Simulation summary

revPBE gives YCo3Ni2 (space group Cmmm) (remark: doubtful: it includes the strain energy of another functional's geometry) a mixing energy relative to YNi₅ and YCo₅ in the P6/mmm structure of 29.46 meV per atom.